Br/Mo(110) at a coverage of 10.7 atoms/nm², recoil ejection of Br from the surface, primary knock-on atom Br in the topmost position, 1 Br–Mo bond to the slab, directed along the normal toward vacuum, 0.84 nm² cell, 0 K by r²SCAN molecular dynamics (remark: this method missed its lab check on differences between elements' cohesive energies; the fragment may still share charge with the slab where its flight was stopped) => threshold recoil energy 2.40 eV, minimum recoil energy for ejection over the removal energy at frozen geometry 0.96
clean (0001)-oriented cobalt surface, recoil ejection of Co from the surface, recoil direction 25° off the outward surface normal, random unblocked azimuth, given to an outermost Co atom with 9 Co-Co bonds to the surface, 0.63 nm² supercell, 0 K by r²SCAN molecular dynamics (remark: this method missed its lab check on differences between elements' cohesive energies; a weaker kick sends it skimming sideways, and might free it in the end) => threshold recoil energy 7.69 eV, minimum recoil energy for ejection over the removal energy at frozen geometry 1.29
rearranged form of fluorinated monoclinic HfO2(-111), with F, then modified (O replaced by 2 F: 1.5 per nm²), recoil ejection of HfF5 from the surface, kick along the outward normal to the group HfF5 as a whole with ligands that it shared with its neighbours, which has 2 Hf-O, 1 Hf-F and 5 F-Hf bonds to the surface and whose Hf lies 3.77 Å below the highest atom, 1.31 nm² cell at 0 K by r²SCAN molecular dynamics (remark: not checked against measurements; may be off, as the trajectory didn't conserve energy well; it passes close to another atom; a weaker kick sends it skimming sideways, and might free it in the end; the threshold for a recoil of one of its atoms alone could be quite different) => threshold recoil energy for ejection of Hf as HfF4 13.3 eV
monolayer of MoS2, then modified (S replaced by 2 O: 5.7 per nm²), recoil ejection of SO2 from the surface, SO2 recoiling as a unit along the outward normal, bound to the surface by 2 S–O bonds, its S initially 0.71 Å below the uppermost atom, 1.40 nm² supercell at 0 K by r²SCAN molecular dynamics (remark: not checked against measurements; may be off, as the trajectory didn't conserve energy well; the threshold for a recoil of one of its atoms alone could be quite different) => threshold recoil energy for ejection of S as SO3 1.65 eV
bare wz-ZnO(10-10), recoil ejection of Zn from the surface, momentum imparted along the outward normal to Zn lying 0.34 Å below the uppermost atom and held to the surface by 3 Zn-O bonds, 1.34 nm² surface cell at 0 K by r²SCAN molecular dynamics (remark: not checked against measurements) => threshold recoil energy 9.59 eV, minimum recoil energy for ejection over the removal energy at frozen geometry 1.49
α-cristobalite SiO2(101) with 4.9 F per nm², then modified (added HF: 4.9 per nm²), recoil ejection of HF from the surface, kick along the outward normal to the group HF as a whole, which has no covalent bonds to the surface and whose F lies 1.21 Å below the highest atom, 1.63 nm² cell at 0 K by r²SCAN molecular dynamics (remark: not checked against measurements; may be off, as the trajectory didn't conserve energy well; the threshold for a recoil of one of its atoms alone could be quite different) => threshold recoil energy 1.09 eV, minimum recoil energy for ejection over the removal energy at frozen geometry 0.99
H-capped Si0.5Ge0.5(100)-(2×1) surface (one H per dimer atom) to which 0.8 O per nm² have been added, recoil ejection of SiHO from the surface, kick along the outward normal to the group SiHO as a whole with ligands that it shared with its neighbours, which has 1 Si-Si, 1 Si-Ge and 1 O-Si bonds to the surface and whose Si lies 1.38 Å below the highest atom, 1.22 nm² cell at 0 K by r²SCAN molecular dynamics (remark: not checked against measurements; the threshold for a recoil of one of its atoms alone could be quite different) => threshold recoil energy 10.3 eV, minimum recoil energy for ejection over the removal energy at frozen geometry 1.40
S/Ru(0001) at a coverage of 1.3 atoms/nm², recoil ejection of S from the surface, S recoil perpendicular to and away from the surface, outermost site, 3 S–Ru surface bonds, cell area 0.76 nm², 0 K by r²SCAN molecular dynamics (remark: this method missed its lab check on differences between elements' cohesive energies) => threshold recoil energy 6.28 eV, minimum recoil energy for ejection over the removal energy at frozen geometry 1.04